Computed values

isolated slab with 8 metal-atom layers built from bulk P42/nmc HfO2 in the (100) orientation, indices for (a, b, c) = (3.6, 3.6, 5.2) Å, 1 H2O(ads) per 37 Å² on each side
functional: one-shot HSE06 on r2SCAN+rVV10 orbitals and geometries
remark: this method missed its lab check; it may have no barrier to the lower form; sensitive to the arrangement of H; only metastable; the k-mesh can miss a band edge
ionisation energy (from the bulk band edge, face with the higher vacuum level): 8.59 eV
ionisation energy (from the bulk band edge, face with the lower vacuum level): 7.49 eV

unsupported 3-cation-layer (010) slab cleaved from ferroelectric o-Hf0.5Zr0.5O2 (Pca21), polar c axis, layer-by-layer Hf/Zr ordering, no adsorbates
functional: one-shot HSE06 on r2SCAN+rVV10 orbitals and geometries
remark: this method missed its lab check; it may have no barrier to the lower form; only metastable; the k-mesh can miss a band edge
ionisation energy (from the bulk band edge, face with the higher vacuum level): 8.65 eV
ionisation energy (from the bulk band edge, face with the lower vacuum level): 8.51 eV